Computed values

| Crystal | Symmetry | System | Functional | Magnetic moment [μB per atom] |
|---|---|---|---|---|
| YZn2Ga | - | (10-10) film, about 7 Å thick (on the ordered crystal's own axes), with Dy for the outermost Y | PBEsol | 0.6 |
| Fe<sub>2</sub>Ni<sub>5</sub> | C2/c | (001) slab, 12.7 Å thick layer | HSE12s | 1.6 |
| Cu<sub>2</sub>Ni<sub>3</sub> | R-3m | (10-11) slab, 4.3 Å thick layer | PBEsol | 0.4 |
| FeMo<sub>3</sub>Ta<sub>2</sub> | R-3m | - | PBEsol | 0.3 |